Relaxed structures from a DFT study of the reaction CO2* → CO* + O* on Rh(211) precovered with 7.5 O per nm²

They can include metastable forms and reference structures, such as a clean host or a free molecule. Learned potentials proposed many of the starting structures, and made any amorphous part.

A slab (O8Rh72), relaxed in rev-vdW-DF2 with the first 36 atoms held:
80
Lattice="10.4379 0 0 -2.0876 10.227 0 0 0 25" pbc="T T F"
Rh 9.394 0.852 6
Rh 7.307 2.557 6
Rh 5.219 4.261 6
Rh 3.131 5.966 6
Rh 1.044 7.67 6
Rh -1.044 9.375 6
Rh 3.479 0 6.778
Rh 1.392 1.704 6.778
Rh -0.696 3.409 6.778
Rh 7.654 5.114 6.778
Rh 5.567 6.818 6.778
Rh 3.479 8.523 6.778
Rh 5.915 0.852 7.556
Rh 3.827 2.557 7.556
Rh 1.74 4.261 7.556
Rh -0.348 5.966 7.556
Rh 8.002 7.67 7.556
Rh 5.915 9.375 7.556
Rh 0 0 8.334
Rh 8.35 1.704 8.334
Rh 6.263 3.409 8.334
Rh 4.175 5.114 8.334
Rh 2.088 6.818 8.334
Rh 0 8.523 8.334
Rh 2.436 0.852 9.112
Rh 0.348 2.557 9.112
Rh 8.698 4.261 9.112
Rh 6.611 5.966 9.112
Rh 4.523 7.67 9.112
Rh 2.436 9.375 9.112
Rh 6.959 0 9.89
Rh 4.871 1.704 9.89
Rh 2.783 3.409 9.89
Rh 0.696 5.114 9.89
Rh -1.392 6.818 9.89
Rh 6.959 8.523 9.89
Rh 9.386 0.852 10.63
Rh 1.048 7.657 10.625
Rh -1.036 9.385 10.601
Rh 7.312 2.546 10.681
Rh 5.224 4.263 10.661
Rh 3.127 5.961 10.699
Rh 1.386 1.704 11.424
Rh 9.729 3.385 11.429
Rh 7.652 5.12 11.44
Rh 5.569 6.831 11.399
Rh 3.461 8.506 11.445
Rh 1.393 10.225 11.431
Rh 5.912 0.861 12.155
Rh 3.84 2.573 12.167
Rh 1.751 4.258 12.168
Rh -0.363 5.971 12.164
Rh 8.003 7.668 12.207
Rh 5.916 9.354 12.179
Rh -0.026 8.557 12.87
Rh -2.047 10.203 12.864
Rh 6.286 3.365 13.04
Rh 8.373 1.618 13.097
Rh 4.172 5.059 13.069
Rh 1.984 6.838 13.082
Rh 8.637 4.209 13.739
Rh 2.377 0.779 13.828
Rh 0.321 2.505 13.81
Rh 6.631 5.915 13.79
Rh 4.467 7.582 13.812
Rh 2.405 9.364 13.812
Rh 4.874 1.708 14.437
Rh 2.743 3.371 14.463
Rh 0.628 5.032 14.544
Rh -1.127 7.07 14.625
Rh 7.179 8.827 14.628
Rh 4.806 10.164 14.555
O 4.873 5.862 14.743
O 8.712 0.504 14.818
O 0.848 6.924 14.818
O 3.701 0.294 15.232
O 1.59 1.947 15.236
O -0.591 3.653 15.208
O 3.681 8.74 15.241
O 7.485 7.015 15.258
